PBE run on Pd3Pt3SiGe2 (space group Pm, #6) finished: DOS within ~0.4 eV of E_F = 0.210 states/eV per atom
r2SCAN run on Hf8C5 (space group R-3m) finished: DOS within ~0.4 eV of E_F = 0.365 states/eV per atom
PBE run on ZrSnTe4 (space group P3m1, #156), neutral O in an interstitial position (O_i), 24-atom cell finished: DOS within ~0.4 eV of E_F = 0.412 states/eV per atom
PBE run on In2AlN2As (space group Pm, #6), Pb-on-Al substitution (Pb_Al) (site 1 of 2), 1 in 4 finished: DOS within ~0.4 eV of E_F = 0.119 states/eV per atom
PBE run on HgSiN2 (space group R3m, #160) (remark: doubtful: the average over energy may be far from the value at the Fermi level itself, and can even change the other way) finished: DOS within ~0.4 eV of E_F = 0.095 states/eV per atom
r2SCAN run on CrSi2 (space group I4/mmm, #139), neutral Cr vacancy (V_Cr), 27-atom cell finished: DOS within ~0.4 eV of E_F = 0.126 states/eV per atom
r2SCAN run on monoclinic TaS3 (space group P21/m) finished: DOS within ~0.4 eV of E_F = 0.114 states/eV per atom
PBE run on CsCl-type TiRu, W-on-Ti substitution (W_Ti), 6.25% W finished: DOS within ~0.4 eV of E_F = 0.386 states/eV per atom
PBEsol run on Ta2WNb3C3N3 (space group P31m), neutral N interstitial, 36-atom cell finished: DOS within ~0.4 eV of E_F = 0.314 states/eV per atom
r2SCAN run on SnCuPF (space group P4/mmm, #123), neutral P vacancy (V_P), 32-atom cell finished: DOS within ~0.4 eV of E_F = 0.156 states/eV per atom
PBE run on GdPd2P2 (space group I4/mmm, #139), Pt-on-Pd substitution (Pt_Pd), 1 in 10 finished: DOS within ~0.4 eV of E_F = 0.561 states/eV per atom, spin polarization near E_F = -41.86 %, total magnetization of the cell = 34.45 μ_B, largest single-site spin moment (m_max) = 6.893 μ_B
PBEsol run on CoNiSi2 (space group Pmn21, #31), neutral Si-on-Co antisite defect (Si_Co), under -1.5% of biaxial strain in the (100) plane (on the ordered crystal's own axes), 32-atom cell finished: DOS within ~0.4 eV of E_F = 0.314 states/eV per atom
PBE run on ZrTiN2 (space group R-3m, #166), Pb-on-Zr substitution (Pb_Zr), 25% Pb finished: DOS within ~0.4 eV of E_F = 0.412 states/eV per atom
SCAN run on ZnFe7 (space group Im-3m, #229), far pair finished: DOS within ~0.4 eV of E_F = 0.675 states/eV per atom, spin polarization near E_F = -44.07 %, total magnetization of the cell = 35.77 μ_B, largest single-site spin moment (m_max) = 2.629 μ_B
AM05 run on α-WSi2, neutral Si-on-W antisite defect (Si_W), 27-atom cell finished: DOS within ~0.4 eV of E_F = 0.228 states/eV per atom
AM05 run on CoNi3Si8 (space group Cmmm, #65) finished: DOS within ~0.4 eV of E_F = 0.193 states/eV per atom
r2SCAN run on W2Mo3Si3 (space group Ibam), Bi substituting for Si (next to 4 Mo, 2 Si and 4 W), 16.7% Bi finished: DOS within ~0.4 eV of E_F = 0.608 states/eV per atom
r2SCAN run on Ir3Al4 (space group C2/m, #12) finished: DOS within ~0.4 eV of E_F = 0.440 states/eV per atom
PBEsol run on TaCd3 (space group P4/mmm, #123), Ti-on-Ta substitution (Ti_Ta), under +0.5% of biaxial strain in the (001) plane, 1 in 8 finished: DOS within ~0.4 eV of E_F = 0.440 states/eV per atom
r2SCAN+rVV10 run on hcp Al (space group P63/mmc) finished: DOS within ~0.4 eV of E_F = 0.383 states/eV per atom
revTPSS run on BaCaNb2O6 (space group P4/mmm, #123) finished: DOS within ~0.4 eV of E_F = 0.240 states/eV per atom
LDA run on Si2GeC (space group P-4m2, #115), neutral C-on-Si antisite defect (C_Si), 32-atom cell finished: DOS within ~0.4 eV of E_F = 0.172 states/eV per atom
PBE run on RuO2 (space group P42/mnm), neutral O interstitial, 24-atom cell finished: DOS within ~0.4 eV of E_F = 0.653 states/eV per atom
vdW-DF-cx run on Sn3Ge2Si (space group P3m1) (remark: doubtful) finished: DOS within ~0.4 eV of E_F = 0.075 states/eV per atom
AM05 run on Ta6InPb (space group Pm-3, #200), neutral Pb vacancy (V_Pb), 32-atom cell finished: DOS within ~0.4 eV of E_F = 1.159 states/eV per atom
PBE run on Sn3SiGe4 (space group P3m1, #156) (remark: doubtful) finished: DOS within ~0.4 eV of E_F = 0.163 states/eV per atom
r2SCAN run on Ti2Te2P, sheet finished: DOS within ~0.4 eV of E_F = 0.403 states/eV per atom
PBE run on Y2Re4Si2BC (space group C2/m, #12) finished: DOS within ~0.4 eV of E_F = 0.468 states/eV per atom
r2SCAN+D3(BJ) run on In2AlAsSb2 (space group F222, #22) finished: DOS within ~0.4 eV of E_F = 0.361 states/eV per atom
r2SCAN run on Ti3MoCN3 (space group Amm2, #38), Bi-on-Mo substitution (Bi_Mo), 1 in 4 finished: DOS within ~0.4 eV of E_F = 0.320 states/eV per atom
WC run on PbSi2GeSn2 (space group P3m1, #156) finished: DOS within ~0.4 eV of E_F = 0.087 states/eV per atom
rev-vdW-DF2 run on TiGeSi (space group Imm2, #44), Al-on-Ge substitution (Al_Ge), 11.1% Al finished: DOS within ~0.4 eV of E_F = 0.571 states/eV per atom